Calculated properties

Task: estimate the r²SCAN+rVV10, for the best-conducting or the mean polarisation result for PtZnSn in Pnma.
Answer: lowest plasmon energy for the most conductive or the average polarisation 15.93 eV

Q: What does r²SCAN+rVV10 give for orthorhombic TaOCl$_{3}$ in Immm?
A: The static dielectric constant is 20.9.

Task: estimate the DFT (r2SCAN) result for orthorhombic Rb$_{3}$Sn$_{2}$F$_{7}$ in Fmm2.
Answer: mean atomic volume 22.5 Å³/atom

As measured, ZrN (Fm-3m) has a density of 7.32 g/cm³ (cubic, 293 K).
Task: estimate the DFT (r2SCAN) result for cubic ZrN.
Answer: calculated density 7.25 g cm⁻³, energy relative to competing phases -122 meV per atom and DOS at E$_{F}$ 0.33 per eV per atom

Q: What does DFT (r2SCAN) give for rhombohedral KYO$_{2}$ in R$\bar{3}$m?
A: The net spin moment is 0.00 μB/atom.

Q: What does DFT (r2SCAN) give for tetragonal NaLi$_{2}$Pd$_{4}$H in I4mm?
A: The net spin moment is 0.00 μB/atom.

Task: estimate the DFT-LDA result for hexagonal HfNiBe in P$\bar{6}$m2.
Answer: ΔE$_{f}$ -0.33 eV/atom

Q: What does r²SCAN+rVV10 give for chalcopyrite LiInTe$_{2}$ in I$\bar{4}$2d?
A: The mean atomic volume is 32.7 Å³/atom.

Task: estimate the DFT (r2SCAN) result for CdZn(SCN)4 in C2.
Answer: ΔE$_{f}$ 0.06 eV/atom

Task: estimate the DFT (r2SCAN) result for La2SiH2 in P-3m1.
Answer: calculated density 4.60 g cm⁻³, energy relative to competing phases 130 meV per atom and DOS at E$_{F}$ 0.25 per eV per atom

Q: What does DFT (r2SCAN) give for orthorhombic NbPtSi in Pnma?
A: The net spin moment is 0.00 μB/atom.

Q: What does r²SCAN, averaged at 300 K give for tetragonal Sr$_{6}$Si$_{2}$NH in P4/m?
A: The avg. m$_{h}$* is 0.27 m₀.

Task: estimate the r²SCAN+rVV10 result for SrCrO3 in P4/mmm.
Answer: ΔE$_{f}$ -2.76 eV/atom

As measured, AgNO3 (Pbca) has a formation enthalpy of -124.39 kJ/mol, or -0.25784 eV/atom (298.15 K).
Task: estimate the r²SCAN+rVV10 result for rhombohedral AgNO$_{3}$ in R3m.
Answer: ΔE$_{f}$ -0.32 eV/atom

Q: What does r²SCAN+rVV10 give for trigonal CdSn$_{5}$Te$_{6}$ in P3m1?
A: The net spin moment is 0.00 μB/atom.

Q: What does phonons alone in r²SCAN, at 300 K give for hexagonal LaNiZn in P$\bar{6}$2m?
A: The electron mean free path λ at 300 K (r2SCAN) is 2.4 nm.